compound	symmetry	case	theory	remark	binding energy of interstitial S to the vacancy (positive if they attract, without zero-point energy) [eV]	binding energy of interstitial S to the vacancy (positive if they attract, with zero-point energy from RPBE) [eV]
Co (cobalt metal)	P6₃/mmc, no. 194	one sulfur atom captured by a single vacancy, FM, S coordinated by 12 Co	r2SCAN on rescaled RPBE geometries	not checked against measurements; this functional tends to overestimate metals' moments	4.05	4.11